Computed values

Formula	Space group	Case	Functional	Remark	Result
Lu2O2Te	P-3m1, trigonal	-1% biaxial strain in the (10-10) plane	DFT (PBEsol)	-	energy relative to the unstrained cell 2.377 meV/atom; mean in-plane stress, positive in tension -2.213 GPa
T2-MgAl2C2	P-3m1	-	hybrid DFT (HSE06)	-	calculated band gap 2.51 eV
Hg2Be3S4Se	R3m	-	mBEEF	doubtful: it includes the strain energy of another functional's geometry	formation energy -0.57 eV per atom
Al2Ru3TaTi4	P4mm, tetragonal	-	MACE-MPA-0 (machine-learned potential)	-	lowest optical phonon at the zone centre (negative if imaginary) 57.44 cm⁻¹
ZrNb2AlC2	P63/mmc	-	DFT-LDA	doubtful: it includes the strain energy of another functional's geometry	formation energy -0.72 eV per atom
BaGePdSi2	I4mm, tetragonal	-	DFT (PBEsol)	-	lowest optical phonon at the zone centre (negative if imaginary) 111.8 cm⁻¹; resistivity from phonons at 300 K (in the basal plane) 18.03 μΩ cm; resistivity from phonons at 300 K (along c) 39.06 μΩ cm; electron-phonon coupling constant λ 0.465; electrons' mean free path at 300 K 7.794 nm
cubic Na3Sb	Fm-3m	+0.75% biaxial strain in the (001) plane	PET-MAD-S 1.6 (machine-learned potential)	-	energy relative to the unstrained cell 0.093 meV/atom; mean in-plane stress, positive in tension 0.094 GPa
CSc3Zn	P63/m, hexagonal	on the lattice of Sc3ZnO	DFT (PBEsol)	-	density of states within about 0.2 eV of the Fermi level 0.677 states/eV per atom